compound & symmetry & system & theory & remark & result \\
\hline
amorphous In-Ga-Zn-O (In:Ga:Zn = 1:1:4) & - & O atom (neighbours Zn at 1.91 Å (which has 5 O), Zn at 1.96 Å (4 O), In at 2.06 Å (5 O); 2.45 Å from the defect) at interstitial H (charge 0; as H on metal; nearest metals Zn at 1.7 Å, Zn at 2.0 Å, Zn at 3.0 Å, Zn at 3.2 Å and In at 3.3 Å) & HSE06 on r²SCAN geometries & a learned potential made the glass; the structure isn't a minimum in HSE06; this form is never the stable one in HSE06 & integrated s spin density within the atom's PAW sphere 0.004 electrons; α minus β p-electron population in the atom's PAW sphere 0.065 electrons \\
surface-bound NO on silicon-terminated NbSi$_2$(10$\bar{1}$2) & - & - & optB88-vdW//rev-vdW-DF2 & the same calculation in rev-vdW-DF2 missed its lab check on binding energies; the surface itself rearranges; some starts fell apart, so it may be short-lived & harmonic Gibbs free energy of adsorption at 10 Pa and 200 °C -1.62 eV; harmonic Gibbs free energy of adsorption at 10 Pa and 300 °C -1.36 eV; harmonic Gibbs free energy of adsorption at 10 Pa and 400 °C -1.11 eV \\
(21$\bar{3}$0) 180° domain wall in wurtzite GaN & - & IDB*-type boundary kinked every 2½ cells, advancing by displacement of its kinks, biaxially strained by +5% in the plane normal to the polar axis & r²SCAN+rVV10 & not checked against measurements & areal energy density of the domain wall 284 mJ/m²; barrier to domain-wall propagation by one step, whole wall moving together 148.1 mJ/m²; E$_c$ for barrierless motion of the whole domain wall (0 K) 21 MV/cm; polarization change across the domain wall 234.5 μC cm⁻² \\
thermally activated atomic layer deposition of Al$_3$Ti on the Al termination of Al$_3$Ti(110) by alternating exposure to Ti[N(CH$_3$)$_2$]4 and then AlH(CH$_3$)$_2$ & - & doses: 10 Pa for 2 s then 100 Pa for 10 s, with 5 s purges & a mean-field microkinetic model on RPBE//rev-vdW-DF2 (worse than guessing on published processes) & this model missed its lab check; the model has no sink for the precursor's carbon, so any that stays limits growth; saturation is unsure, as dense layers rebuild the surface; the cycles deposit an excess of the co-reactant's metal; the co-reactant alone keeps depositing its own metal & net Al loading per cycle at T = 100 °C 530 atoms/nm²; net Ti loading per cycle at T = 100 °C 0.00 atoms/nm²; net Al loading per cycle at T = 400 °C 25000 atoms/nm²; net Ti loading per cycle at T = 400 °C 0.00 atoms/nm² \\
o-HfO$_2$ & Pca2$_1$, orthorhombic & pair made of an O vacancy and a H interstitial, charge +1, at a 3-fold site of O, C1 symmetry, local vibrational mode: the highest of 3 & RPBE at r²SCAN's lattice & the H fills the vacancy & harmonic frequency 1326 1/cm \\
amorphous Al$_2$O$_3$ film surface with an areal OH density of 7.2/nm² & - & reaction BuNH2 → C4H10N* + H* (by N-H scission; BuNH2 = butylamine), 1.11 nm² surface unit cell & optB88-vdW//r²SCAN+rVV10 & r2SCAN+rVV10 missed its lab check on barriers; one patch of a glass that a learned potential made; the slab has a lower form & activation energy from the adsorbed state 1.32 eV; apparent activation energy relative to the separated reactants -0.46 eV \\
methylated amorphous SiO2 (a model of SiOCH), with 2.8 Si-CH3 and 1.4 OH per nm² & - & tetrakis(dimethylamido)hafnium adsorbed on a full inhibitor layer of acetic acid (bound by AcOH + OH* → C2H3O2* + H2O; 0.7 per nm²), 1.45 nm² cell & rev-vdW-DF2//r²SCAN+rVV10 & not checked against measurements; one patch of a glass that a learned potential made; the slab may have a lower form & adsorption energy for molecular (undissociated) adsorption, negative if favorable -0.71 eV \\
CF$_2$ adsorbed on Si(100)-(2×1) with one NH$_2$ and one H per dimer, all NH$_2$ on the same side of the row & - & non-dissociative adsorption, θ = 0.85 nm⁻² & RPBE-D3//r²SCAN+rVV10 & not checked against measurements; at best metastable, as a reacted form is lower in r2SCAN+rVV10 & adsorption energy, defined as E(adsorbate/surface) − E(surface) − E(free adsorbate) -0.46 eV \\
atomic N on free-standing single-layer WS$_2$ & - & coverage of 0.72 nm⁻² & HSE06-D3//r²SCAN+rVV10 & not checked against measurements; at best metastable, as a reacted form is lower in r2SCAN+rVV10 & adsorption energy, defined as E(adsorbate/surface) − E(surface) − E(free adsorbate) -0.91 eV; adsorption energy with respect to 1/2 N$_2$(g) 4.00 eV \\
WSi$_2$ & I4/mmm, tetragonal & randomly distributed substitutional B on Si sites, Si-site fraction 5%, overall site fraction 3.2/100 & GGA-PBEsol & - & shortest B–B distance 2.69 angstrom; smallest separation between any boron atom and its nearest tungsten neighbour 2.47 angstrom; smallest separation between any boron atom and its nearest silicon neighbour 2.41 angstrom; shortest W–W distance 3.10 angstrom; smallest separation between any tungsten atom and its nearest silicon neighbour 2.52 angstrom; shortest Si–Si distance 2.54 angstrom \\
wz-Al$_{0.67}$Sc$_{0.33}$N with a cation-site Lu concentration of 16.7% & - & σ = 0, single SQS configuration, Al$_{24}$Sc$_{16}$Lu$_8$N$_{48}$ & r²SCAN+rVV10 & - & effective coordination number around N 3.7; average bond length of N 1.990 angstrom \\
perovskite phase of SrTiO$_3$ & - & P1 phase, (110) film epitaxially constrained to the SrMoO$_3$ lattice, pseudocubic axes a ≤ b, single domain at constant strain and 0 K & r²SCAN+rVV10 with PBEsol's Born charges and ε∞ & this method missed its lab check; seems to include a switch that may be irreversible; the cell is polar, so this may be a frozen ferroelectric's response; its symmetry isn't settled; r2SCAN+rVV10 missed a lab check of how strain shifts anatase's soft mode; omits the quantum motion that keeps real SrTiO3 non-polar & field-induced polarization perpendicular to the film at 1 MV/cm, for the softer field polarity 23.25 μC cm⁻²; electrostatic energy density stored at 1 MV/cm in the dielectrically softer direction along the film normal 6.87 J/cm³ \\
amorphous In-Ga-Zn-O (In:Ga:Zn = 1:3:2) & - & Zn atom (bonded to 4 O; to 5 O without the defect; 2.31 Å from the defect) at an O vacancy holding one H (charge +1; as H on metal; the missing O was bonded to 1 In, 1 Ga and 2 Zn; nearest metals Ga at 1.7 Å, Zn at 2.1 Å, Zn at 2.3 Å, In at 2.8 Å and Ga at 3.5 Å) & r²SCAN & such values missed their lab check; a learned potential made the glass & C_Q(⁶⁷Zn) 27.1 MHz; η$_Q$ 0.65 \\
gas-phase dissociative ionization e⁻ + ZrCp(NH2)2 → ZrCp(NH2)⁺ + NH2 + 2 e⁻ & - & - & PBE0-D3(BJ)//ωB97X-D3(BJ) & not checked against measurements & minimum energy thermochemically required for the reaction at 0 K 9.91 eV \\
Ru2Al3 & I4/mmm & (101) top surface, current in that plane and perpendicular to [010], single crystal with fully diffuse surfaces & r²SCAN + a Boltzmann size-effect model & not checked against measurements; its bulk resistivity comes from a calculation that missed its lab check & ρ$_{film}$ (5 nm, 295 K) 54.0 μΩ cm; ρ$_{film}$ (10 nm, 295 K) 38.3 μΩ cm; ρ$_{film}$ (20 nm, 295 K) 29.5 μΩ cm \\
Pt_2 on Ru(0001)-(2×2)-O (0.25 ML, hcp sites) & - & most stable structure located, not reacted with the substrate & GGA-PBEsol & the same calculation in r2SCAN+rVV10 missed its lab check; rests on an intact structure that is metastable against reacting with the surface & per-atom dissociation energy of the supported cluster into isolated adatoms 0.18 eV; energy required to detach a single atom from the cluster onto the bare surface as an isolated adatom 0.36 eV; E/atom above the bulk metal 1.10 eV \\